Computed values

HSE predicts that a Mo interstitial (Mo(i)) in quartz-type GeO2 (most stable configuration on the diffusion path) (remark: a rival form or path lies close; not checked against measurements) has a relaxation volume (charge +2, Fermi level at the valence band top) of 21.8 Å³ and a relaxation volume (charge +2, Fermi level at the conduction band bottom) of 39.7 Å³.

HSE gives Be on Al's site next to Zr on Al's site in wurtzite AlN in P63mc (in its lowest form at each charge) (remark: not checked against measurements) a relaxation volume (charge +1, Fermi level at the valence band top) of 6.6 Å³, a relaxation volume (charge +1, Fermi level at the conduction band bottom) of 13.6 Å³, a slope of the formation energy with tensile biaxial strain in the (001) plane (charge +1, Fermi level at the valence band top) of -44 meV/%, a slope of the formation energy with tensile strain under uniaxial stress along [100] (charge +1, Fermi level at the valence band top, minimum over orientations) of -18 meV/% and a slope of the formation energy with tensile strain under uniaxial stress along [100] (charge +1, Fermi level at the valence band top, maximum over orientations) of -14 meV/%.

r²SCAN predicts that a complex of S substituting for As and a vacant Ga site (S(As)–Va(Ga)) in cubic GaAs (minimum-energy configuration at every charge state) has a relaxation volume (charge -1, Fermi level at the valence band top) of -16.5 Å³, a relaxation volume (charge -1, Fermi level at the conduction band bottom) of -34.3 Å³, a slope of the formation energy with tensile biaxial strain in the (001) plane (charge -1, Fermi level at the valence band top, minimum over orientations) of 60 meV/%, a slope of the formation energy with tensile biaxial strain in the (001) plane (charge -1, Fermi level at the valence band top, maximum over orientations) of 98 meV/%, a slope of the formation energy with tensile strain under uniaxial stress along [110] (charge -1, Fermi level at the valence band top, minimum over orientations) of 18 meV/% and a slope of the formation energy with tensile strain under uniaxial stress along [110] (charge -1, Fermi level at the valence band top, maximum over orientations) of 79 meV/%.